First-principles data

Compound & Method & Remark & ΔH$_{rxn}$ at 298 K [kJ mol⁻¹] & Reaction entropy at 298 K and 1 bar [J/(mol K)] \\
\hline
gas-phase reaction Ti(NMe2)3(NEt2) → Ti(NHEt)(NMe2)3 + C2H4 & PBE0-D3(BJ) & not checked against measurements & 92.7 & 168 \\